First-principles data

| compound | system | theory | remark | result |
|---|---|---|---|---|
| amorphous SiOCN with 11% H (modelled as Si40O40N18C10H14) | reaction Si-C + H2S → Si-SH + H-C of one molecule with one Si-C bond, lowest found in a search over such bonds | r2SCAN on r2SCAN+rVV10 geometries | the same calculation in r2SCAN+rVV10 missed its lab check on reaction energies; the glass is a bond-switching model; includes a lasting rearrangement of the glass | energy change on reaction, starting from the free gas and the gas-free glass (negative when favoured) -2.16 eV |
| (011̄2) InF₃ | ligand transfer F* + HCOOH → HCOO* + HF, which hands HCOO to a top In atom (originally bonded to 6 F), surface area of 1.17 nm² per cell | ωB97M-V//r2SCAN+rVV10 | r2SCAN+rVV10 missed its lab check on barriers; a lower path may exist; the barrier may be largely the molecule's release from another site | activation energy from the adsorbed state 1.06 eV; ETS − E_separated reactants -0.04 eV; energy barrier of the back reaction from the adsorbed products 0.32 eV |
| Cu_Al substitutional defect at the Al₃Sc(111)/Ru(0001) coincidence-lattice interface | solute coverage 1 atom per 0.87 nm², 3:13 coincidence cell, 16.1° rotation, Ru strained 2.7% and 2.7% | PBEsol | not checked against measurements; an idealized interface, with no sites tried inside the Ru | energy change on moving the solute from a substitutional site in bulk Al₃Sc to the most stable segregation site 0.15 eV |
| formation of Ru(OH)BrF₄ from RuOF₄ and HBr via gas-phase addition | - | ωB97M-V//ωB97X-D3(BJ) | not checked against measurements; spin-contaminated | 298 K reaction enthalpy 5.8 kJ/mol; reaction Gibbs energy ΔrG at 100 °C and 1 bar 48.8 kJ/mol; reaction Gibbs energy ΔrG at 200 °C and 1 bar 60.2 kJ/mol; reaction Gibbs energy ΔrG at 300 °C and 1 bar 71.4 kJ/mol; reaction Gibbs energy ΔrG at 400 °C and 1 bar 82.4 kJ/mol |
| zinc oxide | Sn on the Zn site neighboring Ag on the Zn site, charge +2, spin 1/2, about C1 symmetry, nucleus: Ag with 4 O at 2.03 to 2.51 Å, part of the defect and with the most spin | PBEsol on HSE06 geometries | - | net spin within the atom's Voronoi cell 0.309 electrons |
| In on Hf's site near the interface of amorphous HfO2 on amorphous InGaZnO4 | 1.5 Å into the amorphous HfO2 from interface 1, at a site bonded to 6 O | HSE06 | one site in one model; includes a wider rearrangement of the stack; involves a charge at which the stack's own anions bond to each other; not converged with the cell's size; this method missed its lab check | effective electron correlation energy, U_eff, of the defect in charge state 0 -1.60 eV |
| amorphous In-Ga-Zn oxide (In:Ga:Zn = 1:2:1) | Zn atom (bonded to 4 O; 3.47 Å from the defect) at interstitial H (charge +1; as a hydroxyl; nearest metals In at 2.6 Å, Zn at 2.7 Å, In at 2.8 Å, Zn at 2.9 Å and In at 3.0 Å) | r2SCAN | not checked against measurements; a learned potential made the glass; without the cell's charged background, about 0.2 eV higher per unit of positive charge; with the core hole its sign may differ | initial-state Zn 1s core-level binding energy shift relative to the Zn average in the defect-free film -0.02 eV; ΔEB(Zn 1s, initial state) with respect to the same site in the defect-free cell 0.05 eV |
| reaction Al(dmap)Cl2* → Al(dmap)Cl* + Cl* on Al/Cu-terminated θ-CuAl2(101) | dmap: 1-dimethylamino-2-propoxide | rev-vdW-DF2 | - | Al-Cl bond length in the transition state (breaking bond) 4.69 angstrom; imaginary frequency of the transition state (magnitude, rigid slab) 36 cm⁻¹; q_Bader(ads) at the TS -0.49 e; ΔZPE‡ (forward) -0.02 eV |
| gaseous Zr(NMe2)2(SMe) | name: bis(dimethylamido)(methanethiolato)zirconium | ωB97M-V//ωB97X-D3(BJ) | not checked against measurements | adiabatic ionisation energy 5.54 eV |
| antimony telluride | Te recoil, tetradymite, 3 Sb neighbours, 140 atoms, 0 K, r2SCAN+rVV10 lattice, kick ~3° from a bond line, directed away from the bonded atom, 86° off the nearest bond, θ = 122° from c, impact parameter 1.2 Å at the Te atom 3.7 Å downstream | r2SCAN molecular dynamics | not checked against measurements | threshold displacement energy for any permanent damage 11.4 eV; Ed (Frenkel defect, not necessarily of the primary knock-on atom) 11.4 eV |
| gas-phase dissociation SiF3(hmds)⁺ → SiF3⁺ + hmds | hmds: bis(trimethylsilyl)amido | ωB97M-V//ωB97X-D3(BJ) | not checked against measurements | fragmentation energy at 0 K 5.44 eV |
| gas-phase reaction Ga(C₂H₅)₂I + HI → Ga(C₂H₅)I₂ + C₂H₆ | - | PBE0-D3(BJ)//ωB97X-D3(BJ) | the same calculation in ωB97M-V missed its lab check on activation energies | Δ‡H at 298 K (singlet PES, referenced to separated reactants) 12.2 kJ/mol |